GGA-PBEsol gives NaLaHfSnO6 (space group I-4) (+1.6% uniaxial strain along [110]) a mean electron effective mass of 0.58 m_e.
GGA-PBEsol gives K2 O1 (space group Fm-3m) a mean electron effective mass of 0.39 m_e.
GGA-PBEsol gives ordered Sn0.25Si0.75O2 (space group Immm) a mean electron effective mass of 0.33 m_e.
GGA-PBE predicts that ordered PbHf0.5Ti0.5O3 (space group P4mm) ((001) biaxial strain, ε = -0.8%) (remark: doubtful) has a mean electron effective mass of 0.88 m_e.
GGA-PBEsol gives cubic pyrochlore Ca2Ta2O7 ((111) biaxial strain, ε = -0.75%) a mean electron effective mass of 0.68 m_e.
r²SCAN gives Lu2 O9 Sc3 Y1 (space group P3m1) ((0001) biaxial strain, ε = -3%) a mean electron effective mass of 1.27 m_e.
r²SCAN gives LaPb2NbO6 (space group Pmm2) a mean electron effective mass of 0.41 m_e.
PBEsol+D3(BJ) gives ordered Na1.5Li0.5O (space group Pn-3m) a mean electron effective mass of 0.37 m_e.